| crystal | space group | system | method | remark | result | measured |
|---|---|---|---|---|---|---|
| CrV6Ge | P-3 | - | PET-OMat-S (machine-learned potential) | - | bulk modulus 186 GPa | - |
| ZnMgO2 | P3m1 | - | SevenNet-0 (machine-learned potential) | - | total-energy difference E − E_C2/m -32.51 meV/atom | - |
| Sn2SSe | - | isolated sheet, biaxial strain ε∥ = +1.5% | PBE0@PBE | - | conduction band minimum below the vacuum level 2.91 eV | - |
| Ta3Ba2O8 | C2/m | keeping the Ba2Ru3O8 lattice | r2SCAN meta-GGA | - | DOS within ~0.4 eV of EF 0.272 states/eV per atom | - |
| CrFeLiF6 | C2/c | - | r2SCAN meta-GGA | - | magnetic moment per atom 0.11 μ_B/atom | - |
| RuCsRb2F6 | Fm-3m | - | r2SCAN meta-GGA | - | computed band gap 0.00 eV | - |
| Heusler-type Mn3Si | - | under biaxial strain of -0.5% in the (001) plane | DFT (PBEsol) | doubtful | density 7.464 g/cc; average distance from each atom to its closest neighbor 2.407 Å; shortest Mn–neighbor distance in the first coordination shell 2.407 Å; longest center-to-vertex distance in the Mn coordination polyhedron 2.407 Å; εzz (z normal to the (001) plane) 0.568 % | unstrained Mn3Si (cubic, Fm-3m): density = 6.6 g/cm³ (theoretical density) |
| Mo8Cu | I4/mmm | +0.5% axial strain in the [110] direction | r2SCAN meta-GGA | - | mean atomic volume 15.3 Å³/atom | - |
| NiSe2 | R-3m | - | rVV10 | - | DOS within ~0.2 eV of EF 0.616 states/eV per atom; average electron speed at the Fermi level 3.695 10⁵ m/s | - |
| PbCd2SnTe4 | Pmmm | - | HSE06 hybrid DFT | - | DOS within ~0.2 eV of EF 0.130 states/eV per atom | - |
| Ga3AuSc2 | P3m1 | shear strain of +1.8% between the [0001] and [11-20] directions | DFT (PBEsol) | - | DOS within ~0.2 eV of EF 0.287 states/eV per atom; strain energy 1.231 meV/atom; stress in shear 1.216 GPa | - |
| Y4PSe2S | P2/m | - | MACE-MPA-0 (machine-learned potential) | - | ΔHf -1.87 eV atom⁻¹ | - |